Computed values

## BeTaN2 (P6_3mc), (10-10) surface
r2SCAN meta-GGA results
ionization energy: 3.89 eV

## AlTeI (Pbca), (001) surface
r2SCAN meta-GGA results
ionization energy: 6.50 eV

## AlGeS (R-3m), (0001) surface
r²SCAN+D4 results
ionization energy: 4.10 eV

## IrPTe (Pbca), (001) surface
r2SCAN meta-GGA results
ionization energy: 5.09 eV

## Sc2O3 (Amm2), (100) surface
r2SCAN meta-GGA results
ionization energy: 4.98 eV

## La2MnHfO6 (P2_1/c), (010) surface
r²SCAN+U results
ionization energy: 4.59 eV

## InRh3S6 (I4_1/amd), (001) surface
r²SCAN+rVV10 results
ionization energy: 5.81 eV

## BeS2 (P-42_1m), (001) surface
r2SCAN meta-GGA results
ionization energy: 6.63 eV

## half-Heusler ZrRuTe, (110) surface
r2SCAN meta-GGA results
ionization energy: 3.84 eV

## WMoTe2S2 (Pmma), (100) surface
r²SCAN+rVV10 results
ionization energy: 5.08 eV

## Ca5Hg6O11 (Cmcm), (001) surface
r2SCAN meta-GGA results
ionization energy: 5.85 eV

## La3CuO6 (P2/m), (110) surface
r²SCAN+U+rVV10 results
ionization energy: 5.46 eV

## LiSbO2 (P2_1/c), (010) surface
r²SCAN+rVV10 results
ionization energy: 5.71 eV

## BaPbF6 (R-3), (11-20) surface
r2SCAN meta-GGA results
ionization energy: 9.66 eV

## Mg2Ti3O8 (P4_332), (110) surface
r2SCAN meta-GGA results
ionization energy: 8.31 eV

## HfTe2O6 (C2/m), (10-1) surface
r2SCAN meta-GGA results
ionization energy: 5.36 eV